First-principles data

At the r²SCAN level, PdBe5 (F-43m) shows an interband ε2 (0.5 eV) of 10, an interband ε2 (0.75 eV) of 12, an interband ε2 (1 eV) of 15, an interband ε2 (1.25 eV) of 25, an interband ε2 (1.5 eV) of 25 and an interband ε2 (2 eV) of 24.

According to r²SCAN, tetragonal ThCo2As2 (P4/nmm) has a states at the Fermi level of 0.32 per eV per atom.

According to r2SCAN+rVV10, tetragonal KPuTe4 (P4/nbm) has a distance to the next valence band of its spin of 0.00 eV.

At the r2SCAN shifted to the HSE06 gap level, orthorhombic LiY(CN2)2 (Pbcn) shows a refractive index at long wavelengths of 1.93, an electronic permittivity of 3.71, a refractive index at 589 nm of 1.97, a birefringence at long wavelengths of 0.655, a birefringence at 589 nm of 0.715 and a Abbe number of 27.

At the r2SCAN shifted to the HSE06 gap+SOC level, cubic KLi3Pa4O12 (Im-3) shows a refractive index at long wavelengths of 1.97, an electronic permittivity of 3.88, a refractive index at 589 nm of 2.01, a Abbe number of 37, an onset of direct absorption at 1 per μm of 4.93 eV and a calculated onset above band gap of 0.38 eV.

According to r²SCAN, tetragonal SrMg8Ag4 (I4/mmm) has a shear modulus of 19.8 GPa, a Young's modulus of 52.6 GPa, a Poisson ratio of 0.33, a density of 4.23 g/cm³, a hydrostatic bulk modulus of 50.4 GPa and a universal anisotropy index of 1.5.

At the r²SCAN level, AgAu6Sn (P-6m2) shows a states at Fermi level with spin-orbit coupling of 0.26 per eV per atom.

At the r2SCAN+rVV10 level, orthorhombic Rb2CuCl3 (Pnma) shows an elastic constant (C11) of 41.9 GPa, an elastic constant (C12) of 10.3 GPa, an elastic constant (C13) of 16.7 GPa, an elastic constant (C22) of 36.8 GPa, an elastic constant (C23) of 21.1 GPa and an elastic constant (C33) of 40.3 GPa.

At the r²SCAN level, tetragonal Ta4BP (P4/mcc) shows a volume of 14 Å³/atom.

At the r2SCAN+U level, triclinic Fe9Ti7O24 (P1) shows a magnetisation of 0.055 T.

At the r²SCAN level, cubic MgHfRhIr (F-43m) shows a volume of 16 Å³/atom.

At the r2SCAN+SOC level, orthorhombic Cu2MgSiSe4 (Pmn21) shows a valence spin splitting of 0.00 meV and a conduction spin splitting of 0.00 meV.

According to r2SCAN+U, monoclinic CsCr(AsO4)2 (C2/m) has an effective density of valence states at 300 K of 2.6e+20 per cm³, a distance to the next valence band of its spin of 0.17 eV and a distance to the valence top of the other spin of 0.20 eV.

According to GW (G0W0@r2SCAN), monoclinic silver cyanate (AgOCN) (P21/m) has a calculated band gap of 5.2 eV.

At the r²SCAN level, orthorhombic Ti2NbSi6 (C222) shows an electrons per atom (filled shells, Ti 3d) of 3.1, a band centre from the Fermi level (filled shells, Ti 3d) of -1.82 eV, an electrons per atom (filled shells, Nb 4d) of 4.6, a band centre from the Fermi level (filled shells, Nb 4d) of -2.63 eV, an electrons per atom (filled shells, Si 3p) of 2.7 and a band centre from the Fermi level (filled shells, Si 3p) of -3.88 eV.

According to r2SCAN+rVV10, monoclinic C8H7IO (Cc) has an electrons per atom (filled shells, C 2p) of 2.8, a band centre from the valence band top (filled shells, C 2p) of -4.65 eV, an electrons per atom (filled shells, H 1s) of 0.7, a band centre from the valence band top (filled shells, H 1s) of -5.26 eV, an electrons per atom (filled shells, O 2p) of 4.6 and a band centre from the valence band top (filled shells, O 2p) of -3.25 eV.

At the r²SCAN level, half-Heusler NbCoSb shows a nearest neighbours (Co–Sb) of 2.58 Å and a nearest neighbours (Nb–Co) of 2.58 Å.

At the r²SCAN level, rhombohedral Ta2Nb3Ru3 (R3m) shows an energy of formation of -0.3 eV/atom.

At the r²SCAN level, orthorhombic V6FeIr (Amm2) shows a net moment of 0.1 μB/atom.

At the r²SCAN level, Zr2TaAlB8 (P6/mmm) shows a nearest neighbours (B–B) of 1.79 Å, a nearest neighbours (Al–B) of 2.40 Å, a nearest neighbours (Ta–B) of 2.43 Å and a nearest neighbours (Zr–B) of 2.51 Å.

According to r²SCAN, orthorhombic Mg8CuAu2 (Immm) has a states at the Fermi level of 0.32 per eV per atom.

At the r²SCAN level, orthorhombic Y3Pd2Zn9 (Immm) shows an absorption of a small sphere in water (400 to 700 nm) of 24 μm²/μm³ and an absorption of a small sphere in water (700 to 1350 nm) of 3.8 μm²/μm³.

At the r²SCAN level, rhombohedral AgRhS2 (R-3m) shows a bulk modulus of 98 GPa.

According to r²SCAN, monoclinic hafnium titanate (HfTiO4) (P2/c) has an elastic constant (C44) of 71.0 GPa, an elastic constant (C55) of 83.7 GPa, an elastic constant (C66) of 84.1 GPa, an elastic constant (C15) of 16.8 GPa, an elastic constant (C25) of -36.5 GPa and an elastic constant (C35) of 0.6 GPa.